Relaxed structures from a DFT study of atomic Cl adsorbed on Si-terminated Mo3Si(110) precovered with 3.7 N(CH3)2 per nm²

They can include metastable forms and reference structures, such as a clean host or a free molecule. Learned potentials proposed many of the starting structures, and made any amorphous part.

A slab (C10ClH30Mo48N5Si24), relaxed in rev-vdW-DF2 with the first 32 atoms held:
118
Lattice="11.9807 0 0 -3.9936 11.2955 0 0 0 22.5" pbc="T T F"
Si 5.99 0 6
Si 9.984 1.412 6
Si 1.997 2.824 6
Si 5.99 4.236 6
Si -1.997 5.648 6
Si 1.997 7.06 6
Si 5.99 8.472 6
Si -1.997 9.884 6
Mo 0.499 0.706 6.865
Mo 3.494 0.706 6.865
Mo -0.499 3.53 6.865
Mo 8.486 3.53 6.865
Mo 4.493 6.354 6.865
Mo 7.488 6.354 6.865
Mo 0.499 9.178 6.865
Mo 3.494 9.178 6.865
Mo 7.987 0.706 7.729
Mo 5.99 2.118 7.729
Mo 3.994 3.53 7.729
Mo 1.997 4.942 7.729
Mo 0 6.354 7.729
Mo -1.997 7.766 7.729
Mo 7.987 9.178 7.729
Mo 5.99 10.589 7.729
Mo 1.498 2.118 8.594
Mo 10.483 2.118 8.594
Mo 6.489 4.942 8.594
Mo 9.485 4.942 8.594
Mo 2.496 7.766 8.594
Mo 5.491 7.766 8.594
Mo -1.498 10.589 8.594
Mo 1.498 10.589 8.594
Si 0.007 0.014 9.43
Si 7.993 2.821 9.419
Si 0.011 4.225 9.423
Si 3.99 5.664 9.44
Si 7.989 7.058 9.432
Si 3.987 9.886 9.439
Si 4.012 1.408 9.451
Si -0.004 8.465 9.469
Mo 9.441 0.59 10.328
Mo 6.567 0.772 10.348
Mo 5.428 3.477 10.338
Mo 2.583 3.604 10.293
Mo 1.454 6.298 10.339
Mo -1.444 6.409 10.334
Mo -2.532 9.112 10.337
Mo 6.523 9.292 10.28
Mo 2.015 0.698 11.129
Mo 0.009 2.1 11.133
Mo 9.984 3.522 11.111
Mo 7.984 4.928 11.139
Mo 5.995 6.351 11.104
Mo 4.011 7.793 11.162
Mo 2.005 9.187 11.16
Mo -0.007 10.568 11.163
Mo 7.605 2.285 12.002
Mo 0.419 4.809 11.991
Mo 8.463 7.632 12.01
Mo 4.45 2.013 12.094
Mo 3.575 5.114 12.131
Mo 7.603 10.712 12.115
Mo -0.489 7.802 12.181
Mo 4.404 10.418 12.28
Si 2.071 2.92 12.636
Si 6.127 8.536 12.593
Si 6.006 0.025 12.724
Si 9.931 1.331 12.673
Si 2.001 7.029 12.74
Si 5.912 4.219 12.792
Si -1.965 5.621 12.85
Si -2.036 9.824 12.793
N 4.738 4.923 14.136
N -3.235 10.389 14.14
N 5.343 0.921 14.185
H 5.643 6.844 14.192
N 0.908 7.434 14.158
H 1.318 1.137 14.266
H 1.407 9.47 14.307
H -0.426 11.099 14.413
H 7.231 1.864 14.49
N 9.668 5.101 14.508
H 0.57 5.374 14.545
H -0.795 3.637 14.561
H 8.314 8.367 14.605
H 3.932 3.057 14.717
H 7.984 6.344 14.675
Cl 4.356 10.168 14.74
C 5.061 6.177 14.838
C 0.898 0.347 14.901
C 4.257 0.4 15.024
C 1.135 8.637 14.963
C 6.351 1.534 15.069
H 9.584 3.05 15.06
C 10.269 3.926 15.1
C 4.11 4.05 15.139
H 7.69 4.649 15.127
C 0.603 6.335 15.084
H 4.135 6.705 15.122
C 8.308 9.352 15.091
C 8.439 5.473 15.168
H -0.098 0.67 15.251
H 3.136 4.475 15.438
H 7.283 9.563 15.441
H 3.698 1.234 15.477
H 0.211 8.882 15.512
H 5.935 2.405 15.592
H -0.378 6.495 15.557
H 1.957 8.488 15.686
H 1.549 0.199 15.781
H 6.703 0.795 15.806
H 5.645 5.967 15.753
H 0.662 11.074 15.844
H 1.386 6.264 15.864
H 4.744 3.976 16.042
H -2.985 9.317 15.958
H 10.523 4.106 16.163
H 8.613 5.72 16.235

A slab (C10ClH30Mo48N5Si24), relaxed in rev-vdW-DF2 with the first 32 atoms held:
118
Lattice="11.9807 0 0 -3.9936 11.2955 0 0 0 22.5" pbc="T T F"
Si 5.99 0 6
Si 9.984 1.412 6
Si 1.997 2.824 6
Si 5.99 4.236 6
Si -1.997 5.648 6
Si 1.997 7.06 6
Si 5.99 8.472 6
Si -1.997 9.884 6
Mo 0.499 0.706 6.865
Mo 3.494 0.706 6.865
Mo -0.499 3.53 6.865
Mo 8.486 3.53 6.865
Mo 4.493 6.354 6.865
Mo 7.488 6.354 6.865
Mo 0.499 9.178 6.865
Mo 3.494 9.178 6.865
Mo 7.987 0.706 7.729
Mo 5.99 2.118 7.729
Mo 3.994 3.53 7.729
Mo 1.997 4.942 7.729
Mo 0 6.354 7.729
Mo -1.997 7.766 7.729
Mo 7.987 9.178 7.729
Mo 5.99 10.589 7.729
Mo 1.498 2.118 8.594
Mo 10.483 2.118 8.594
Mo 6.489 4.942 8.594
Mo 9.485 4.942 8.594
Mo 2.496 7.766 8.594
Mo 5.491 7.766 8.594
Mo -1.498 10.589 8.594
Mo 1.498 10.589 8.594
Si 3.987 1.408 9.42
Si -0.017 4.241 9.424
Si 7.981 7.051 9.438
Si 0.012 8.467 9.439
Si -3.992 11.289 9.418
Si 7.975 2.819 9.457
Si 3.992 5.665 9.455
Si 3.99 9.872 9.455
Mo 9.419 0.653 10.323
Mo 6.518 0.756 10.337
Mo 5.443 3.467 10.332
Mo 2.555 3.624 10.288
Mo -1.447 6.467 10.321
Mo -2.516 9.067 10.303
Mo 6.554 9.238 10.331
Mo 1.43 6.294 10.352
Mo 1.989 0.708 11.108
Mo -0.024 2.115 11.111
Mo 7.981 4.952 11.12
Mo -0.004 10.559 11.14
Mo 9.955 3.508 11.154
Mo 5.976 6.348 11.16
Mo 3.993 7.768 11.167
Mo 1.982 9.169 11.177
Mo 4.399 1.996 11.984
Mo 0.375 4.795 11.989
Mo 7.556 10.738 11.986
Mo 7.526 2.159 12.118
Mo 8.397 7.669 12.123
Mo 4.451 10.568 12.063
Mo 3.567 5.014 12.15
Mo -0.4 7.912 12.297
Si 2.048 2.875 12.633
Si -2.072 9.852 12.632
Si 5.963 4.204 12.746
Si -1.957 5.734 12.654
Si 1.989 7.016 12.748
Si 6.019 8.563 12.75
Si 5.971 0.015 12.859
Si 9.931 1.383 12.859
N 6.827 3.324 14.132
N 2.733 6.071 14.15
N 7.226 8.104 14.115
H 8.625 4.447 14.243
H 6.705 6.072 14.319
H -0.208 3.002 14.365
H 4.456 7.268 14.355
H 3.704 0.506 14.515
H 0.897 5.052 14.513
H 7.649 10.156 14.525
N 1.611 10.893 14.524
N 10.418 1.417 14.567
H 5.002 2.357 14.61
H 3.367 9.758 14.729
Cl -0.367 7.853 14.763
C 7.982 3.833 14.885
C 7.099 6.891 14.931
C 1.827 5.324 15.041
C 3.792 6.658 14.98
C 7.67 9.175 15.025
C 5.926 2.689 15.104
H 5.187 11.092 15.075
C -0.659 2.385 15.153
C 0.362 11.217 15.185
H 8.572 2.983 15.254
H 8.095 6.616 15.312
C 2.482 10.054 15.318
H 2.315 4.396 15.384
H 4.379 5.849 15.447
H 8.703 8.978 15.359
H -0.181 10.299 15.469
C 9.737 0.611 15.562
H 6.413 1.814 15.561
H 1.954 9.132 15.628
H 0.157 1.884 15.71
H 7.652 4.429 15.754
H 6.428 7.06 15.794
H 3.364 7.291 15.779
H 10.796 3.059 15.862
H 5.653 3.413 15.897
H 1.544 5.948 15.905
H 7.003 9.215 15.905
H 4.528 0.518 16.105
H 9.018 1.205 16.163
H 2.832 10.575 16.234
H 10.464 0.17 16.268

A slab (C10ClH30Mo48N5Si24), relaxed in rev-vdW-DF2 with the first 32 atoms held:
118
Lattice="11.9807 0 0 -3.9936 11.2955 0 0 0 22.5" pbc="T T F"
Si 5.99 0 6
Si 9.984 1.412 6
Si 1.997 2.824 6
Si 5.99 4.236 6
Si -1.997 5.648 6
Si 1.997 7.06 6
Si 5.99 8.472 6
Si -1.997 9.884 6
Mo 0.499 0.706 6.865
Mo 3.494 0.706 6.865
Mo -0.499 3.53 6.865
Mo 8.486 3.53 6.865
Mo 4.493 6.354 6.865
Mo 7.488 6.354 6.865
Mo 0.499 9.178 6.865
Mo 3.494 9.178 6.865
Mo 7.987 0.706 7.729
Mo 5.99 2.118 7.729
Mo 3.994 3.53 7.729
Mo 1.997 4.942 7.729
Mo 0 6.354 7.729
Mo -1.997 7.766 7.729
Mo 7.987 9.178 7.729
Mo 5.99 10.589 7.729
Mo 1.498 2.118 8.594
Mo 10.483 2.118 8.594
Mo 6.489 4.942 8.594
Mo 9.485 4.942 8.594
Mo 2.496 7.766 8.594
Mo 5.491 7.766 8.594
Mo -1.498 10.589 8.594
Mo 1.498 10.589 8.594
Si 0.003 0.008 9.445
Si 7.998 2.823 9.445
Si 3.998 5.645 9.42
Si 7.987 7.047 9.427
Si 0.002 8.484 9.431
Si 3.993 9.879 9.425
Si 3.991 1.42 9.467
Si 0.006 4.234 9.458
Mo 9.437 0.628 10.343
Mo 6.526 0.788 10.305
Mo 5.467 3.453 10.341
Mo 2.541 3.599 10.338
Mo 1.45 6.294 10.329
Mo -1.427 6.422 10.3
Mo -2.565 9.113 10.332
Mo 6.549 9.267 10.3
Mo 10.001 3.531 11.143
Mo 6 6.338 11.117
Mo 3.995 7.76 11.126
Mo 1.994 9.175 11.131
Mo -0.012 10.58 11.131
Mo 1.991 0.699 11.151
Mo -0.01 2.098 11.162
Mo 7.986 4.92 11.161
Mo 3.618 5.073 11.992
Mo 8.404 7.629 12.002
Mo 4.399 10.445 12.022
Mo 4.429 2.086 12.129
Mo 7.564 2.203 12.084
Mo 0.467 4.874 12.132
Mo -0.457 7.84 12.075
Mo 7.545 10.677 12.162
Si 6.035 0.026 12.684
Si 2.042 2.854 12.734
Si -1.911 5.725 12.675
Si 6.036 8.537 12.651
Si -1.999 9.844 12.724
Si 9.946 1.355 12.762
Si 2.01 7.037 12.796
Si 5.984 4.186 12.877
N 8.792 1.821 14.147
N 1.237 3.798 14.12
H 7.364 6.289 14.249
N -3.069 10.256 14.17
H 1.519 0.974 14.343
H -0.531 2.662 14.288
H 9.258 3.882 14.309
H 3.04 4.844 14.533
N 2.074 7.509 14.489
H 8.459 8.21 14.53
Cl 4.866 0.647 14.558
N 5.993 4.737 14.573
H -0.009 7.824 14.589
H 4.374 11.068 14.562
H 4.13 7.175 14.688
C 8.91 3.053 14.938
C 0.114 3.29 14.914
C 1.212 0.143 14.989
C 8.448 0.74 15.086
C 2.152 4.456 15.06
C 6.795 5.833 15.071
C 0.92 8.101 15.132
C 8.548 9.159 15.08
H 4.729 3.197 15.246
C 3.308 7.677 15.22
H 0.971 9.206 15.169
H 7.921 3.31 15.341
H -0.469 4.143 15.295
H 3.583 8.748 15.334
H 0.304 0.429 15.546
H 1.649 5.307 15.545
H 6.17 6.622 15.537
H 7.48 0.949 15.568
C 5.361 3.998 15.648
H 7.576 9.368 15.558
H -1.968 11.236 15.71
H 0.473 2.698 15.776
H 9.605 2.914 15.786
H 2.483 3.734 15.827
H 7.516 5.487 15.84
H 9.232 0.645 15.862
H -2.659 9.033 15.861
H 3.229 7.243 16.237
H 0.807 7.723 16.169
H 6.111 3.533 16.321
H 4.742 4.669 16.273

A slab (C10ClH30Mo48N5Si24), relaxed in rev-vdW-DF2 with the first 32 atoms held:
118
Lattice="11.9807 0 0 -3.9936 11.2955 0 0 0 22.5" pbc="T T F"
Si 5.99 0 6
Si 9.984 1.412 6
Si 1.997 2.824 6
Si 5.99 4.236 6
Si -1.997 5.648 6
Si 1.997 7.06 6
Si 5.99 8.472 6
Si -1.997 9.884 6
Mo 0.499 0.706 6.865
Mo 3.494 0.706 6.865
Mo -0.499 3.53 6.865
Mo 8.486 3.53 6.865
Mo 4.493 6.354 6.865
Mo 7.488 6.354 6.865
Mo 0.499 9.178 6.865
Mo 3.494 9.178 6.865
Mo 7.987 0.706 7.729
Mo 5.99 2.118 7.729
Mo 3.994 3.53 7.729
Mo 1.997 4.942 7.729
Mo 0 6.354 7.729
Mo -1.997 7.766 7.729
Mo 7.987 9.178 7.729
Mo 5.99 10.589 7.729
Mo 1.498 2.118 8.594
Mo 10.483 2.118 8.594
Mo 6.489 4.942 8.594
Mo 9.485 4.942 8.594
Mo 2.496 7.766 8.594
Mo 5.491 7.766 8.594
Mo -1.498 10.589 8.594
Mo 1.498 10.589 8.594
Si 0.004 0.012 9.43
Si 4.004 1.399 9.444
Si 7.993 2.811 9.404
Si 0.024 4.246 9.429
Si 3.99 5.67 9.439
Si 7.983 7.071 9.421
Si 0.001 8.47 9.482
Si 3.977 9.874 9.455
Mo 9.439 0.583 10.325
Mo 6.563 0.765 10.349
Mo 5.419 3.463 10.302
Mo 2.596 3.608 10.287
Mo -1.449 6.423 10.321
Mo -2.538 9.128 10.334
Mo 6.514 9.291 10.291
Mo 1.479 6.338 10.414
Mo 2.024 0.713 11.127
Mo 0.01 2.101 11.122
Mo 9.98 3.519 11.09
Mo 7.997 4.939 11.087
Mo 5.985 6.362 11.115
Mo 3.981 7.789 11.183
Mo 2.004 9.178 11.201
Mo 0.005 10.581 11.172
Mo 7.625 2.274 11.983
Mo 0.394 4.817 11.967
Mo 8.454 7.637 11.997
Mo 4.444 2.036 12.125
Mo 3.65 5.067 12.117
Mo 7.592 10.711 12.117
Mo -0.539 7.838 12.17
Mo 4.395 10.443 12.304
Si 2.061 2.92 12.624
Si 6.115 8.529 12.614
Si 6.002 0.066 12.736
Si 9.945 1.336 12.665
Si 5.987 4.191 12.655
Si 9.976 5.616 12.827
Si -2.047 9.857 12.792
Si 1.908 6.847 13.001
N 5.289 1.072 14.13
N -3.249 10.4 14.145
N 3.126 5.943 14.171
N 0.694 7.62 14.177
H 4.403 7.641 14.217
H 1.509 9.572 14.23
H 1.232 1.168 14.262
H 3.479 0.02 14.377
N 9.524 5.074 14.449
H 7.183 2 14.46
H 7.827 6.313 14.541
H -0.878 3.69 14.607
H 8.358 8.366 14.618
H 1.829 4.377 14.82
H -0.007 5.713 14.783
C 4.145 6.777 14.837
Cl 4.325 10.367 14.769
C 0.853 0.363 14.905
C 1.059 8.84 14.907
C 4.163 0.641 14.968
C 6.245 1.776 15.001
H 5.06 6.186 15.027
H 9.516 3.044 15.082
C 10.156 3.954 15.107
H 7.547 4.651 15.097
C 8.293 5.477 15.086
C 8.319 9.354 15.097
C 2.698 4.947 15.172
C 0.093 6.726 15.184
H -0.147 0.648 15.273
H 3.617 1.531 15.324
H 5.812 2.731 15.346
H 3.525 4.235 15.351
H 0.151 9.264 15.362
H 7.286 9.537 15.439
H -0.912 7.092 15.454
H 1.789 8.621 15.708
H 4.516 0.071 15.846
H 1.525 0.239 15.774
H 3.76 7.154 15.802
H 6.507 1.142 15.864
H -2.981 9.346 15.97
H 2.451 5.438 16.129
H 8.467 5.788 16.136
H 0.717 6.7 16.094
H 10.367 4.186 16.171

A slab (C10ClH30Mo48N5Si24), relaxed in rev-vdW-DF2 with the first 32 atoms held:
118
Lattice="11.9807 0 0 -3.9936 11.2955 0 0 0 22.5" pbc="T T F"
Si 5.99 0 6
Si 9.984 1.412 6
Si 1.997 2.824 6
Si 5.99 4.236 6
Si -1.997 5.648 6
Si 1.997 7.06 6
Si 5.99 8.472 6
Si -1.997 9.884 6
Mo 0.499 0.706 6.865
Mo 3.494 0.706 6.865
Mo -0.499 3.53 6.865
Mo 8.486 3.53 6.865
Mo 4.493 6.354 6.865
Mo 7.488 6.354 6.865
Mo 0.499 9.178 6.865
Mo 3.494 9.178 6.865
Mo 7.987 0.706 7.729
Mo 5.99 2.118 7.729
Mo 3.994 3.53 7.729
Mo 1.997 4.942 7.729
Mo 0 6.354 7.729
Mo -1.997 7.766 7.729
Mo 7.987 9.178 7.729
Mo 5.99 10.589 7.729
Mo 1.498 2.118 8.594
Mo 10.483 2.118 8.594
Mo 6.489 4.942 8.594
Mo 9.485 4.942 8.594
Mo 2.496 7.766 8.594
Mo 5.491 7.766 8.594
Mo -1.498 10.589 8.594
Mo 1.498 10.589 8.594
Si 3.984 1.406 9.448
Si 7.993 2.823 9.426
Si -0.004 4.232 9.435
Si 3.987 5.658 9.435
Si 7.982 7.064 9.425
Si 3.988 9.865 9.436
Si 0 8.488 9.453
Si 7.985 11.265 9.477
Mo 9.449 0.605 10.287
Mo 6.551 0.761 10.319
Mo 5.441 3.457 10.312
Mo 2.524 3.606 10.34
Mo 1.412 6.286 10.308
Mo -1.409 6.43 10.308
Mo -2.552 9.111 10.343
Mo 6.506 9.253 10.372
Mo -0.002 2.106 11.122
Mo 9.992 3.54 11.129
Mo 7.979 4.953 11.113
Mo 5.981 6.349 11.13
Mo 1.986 9.179 11.133
Mo 1.995 0.715 11.185
Mo 4 7.769 11.156
Mo 0.005 10.599 11.165
Mo 4.444 2.071 12.047
Mo 7.555 2.234 11.99
Mo 3.586 5.031 12.012
Mo 8.366 7.635 11.989
Mo 0.424 4.814 12.143
Mo 4.401 10.467 12.101
Mo -0.417 7.883 12.158
Mo 7.552 10.702 12.225
Si 9.897 1.342 12.617
Si -1.94 5.724 12.645
Si 1.931 6.976 12.656
Si -2.044 9.847 12.73
Si 6.047 0.092 12.761
Si 2.012 2.849 12.774
Si 5.995 4.196 12.791
Si 5.963 8.486 12.906
N 1.137 3.789 14.137
H 4.622 6.235 14.112
N -1.281 8.965 14.14
N 3.209 10.843 14.126
H -0.65 2.653 14.247
H 2.526 8.843 14.295
H 8.21 5.184 14.405
H 0.356 10.283 14.352
N 6.502 3.962 14.483
H 8.95 7.799 14.498
H 7.742 1.558 14.583
H 2.933 4.829 14.594
N 5.816 7.898 14.584
Cl -3.773 11.203 14.646
H 4.915 2.639 14.905
C 0.006 3.233 14.905
C 2.981 9.626 14.915
C 4.93 6.829 14.986
C -2.16 8.202 15.043
C -0.324 9.698 14.983
C 7.705 0.569 15.063
C 2.006 4.501 15.089
C 7.621 4.618 15.138
H -0.573 4.066 15.339
H 3.946 9.267 15.292
H 8.725 0.307 15.394
C 5.626 3.296 15.433
H 1.49 5.396 15.478
H 4.009 7.207 15.477
H -1.605 7.351 15.475
H 7.037 9.385 15.456
H 8.283 3.872 15.62
H 0.258 8.98 15.581
H 0.366 2.573 15.711
H 5.431 6.162 15.708
C 6.418 8.531 15.745
H -0.861 10.387 15.661
H -2.532 8.857 15.848
H 2.324 9.839 15.777
H 7.043 0.623 15.946
H 2.271 3.836 15.931
H 7.282 5.317 15.928
H 5.043 4.023 16.032
H 6.214 2.684 16.137
H 7.043 7.805 16.305
H 5.643 8.889 16.454

A slab (C10H30Mo48N5Si24), relaxed in rev-vdW-DF2 with the first 32 atoms held:
117
Lattice="11.9807 0 0 -3.9936 11.2955 0 0 0 22.5" pbc="T T F"
Si 5.99 0 6
Si 9.984 1.412 6
Si 1.997 2.824 6
Si 5.99 4.236 6
Si -1.997 5.648 6
Si 1.997 7.06 6
Si 5.99 8.472 6
Si -1.997 9.884 6
Mo 0.499 0.706 6.865
Mo 3.494 0.706 6.865
Mo -0.499 3.53 6.865
Mo 8.486 3.53 6.865
Mo 4.493 6.354 6.865
Mo 7.488 6.354 6.865
Mo 0.499 9.178 6.865
Mo 3.494 9.178 6.865
Mo 7.987 0.706 7.729
Mo 5.99 2.118 7.729
Mo 3.994 3.53 7.729
Mo 1.997 4.942 7.729
Mo 0 6.354 7.729
Mo -1.997 7.766 7.729
Mo 7.987 9.178 7.729
Mo 5.99 10.589 7.729
Mo 1.498 2.118 8.594
Mo 10.483 2.118 8.594
Mo 6.489 4.942 8.594
Mo 9.485 4.942 8.594
Mo 2.496 7.766 8.594
Mo 5.491 7.766 8.594
Mo -1.498 10.589 8.594
Mo 1.498 10.589 8.594
Si 0.009 0.005 9.434
Si 4.003 1.41 9.449
Si 7.987 2.824 9.425
Si 0.007 4.225 9.426
Si 3.994 5.66 9.441
Si 7.988 7.054 9.429
Si 3.985 9.873 9.437
Si -0.007 8.463 9.47
Mo 9.445 0.605 10.31
Mo 6.538 0.787 10.337
Mo 5.426 3.477 10.341
Mo 2.58 3.601 10.297
Mo 1.453 6.292 10.335
Mo -1.448 6.41 10.341
Mo -2.534 9.109 10.342
Mo 6.547 9.272 10.291
Mo 2.008 0.692 11.134
Mo 0.005 2.096 11.137
Mo 9.976 3.516 11.122
Mo 7.982 4.927 11.145
Mo 5.995 6.356 11.116
Mo 4.001 7.78 11.161
Mo 1.998 9.182 11.153
Mo -0.008 10.566 11.163
Mo 7.579 2.254 12.02
Mo 0.421 4.813 11.989
Mo 8.441 7.625 12.008
Mo 4.448 2.005 12.093
Mo 3.578 5.1 12.137
Mo 4.449 10.534 12.109
Mo 7.589 10.698 12.134
Mo -0.478 7.809 12.182
Si 2.067 2.916 12.639
Si 6.071 8.571 12.632
Si 6.024 0.014 12.727
Si 9.937 1.337 12.681
Si 1.997 7.008 12.74
Si 5.925 4.209 12.787
Si -2.022 9.82 12.785
Si -1.963 5.63 12.853
N 4.757 4.879 14.144
N -3.213 10.369 14.149
N 5.338 0.86 14.215
H 5.604 6.823 14.21
N 0.968 7.436 14.194
H 1.324 1.119 14.277
H 1.545 9.451 14.343
H -0.416 11.012 14.411
N 9.68 5.111 14.519
H 7.125 1.972 14.563
H -0.766 3.666 14.578
H 0.553 5.391 14.564
H 8.351 8.34 14.594
H 4.015 2.981 14.698
H 7.972 6.322 14.672
C 0.914 0.325 14.913
C 5.066 6.125 14.861
C 4.243 0.332 15.031
H 9.61 3.047 15.02
C 1.295 8.611 15
C 6.355 1.419 15.124
C 10.283 3.933 15.098
C 4.175 3.969 15.14
H 7.704 4.622 15.117
C 0.639 6.34 15.115
C 8.373 9.317 15.097
C 8.439 5.458 15.168
H 4.129 6.612 15.188
H -0.081 0.642 15.271
H 3.661 1.162 15.463
H 3.196 4.359 15.472
H 7.365 9.52 15.498
H -0.323 6.535 15.614
H 0.429 8.875 15.628
H 6.86 0.608 15.683
H 2.161 8.413 15.663
H 1.571 0.18 15.79
H 5.892 2.106 15.846
H 5.684 5.915 15.754
H 1.436 6.224 15.876
H -2.884 9.262 15.933
H 0.631 11.019 15.87
H 4.835 3.89 16.024
H 10.507 4.091 16.172
H 8.598 5.705 16.238
